DFT-HSE06 run on Y4Pd2Ag in R-3m, (10-11) surface, 4.2 Å film finished: calculated band gap = 0.00 eV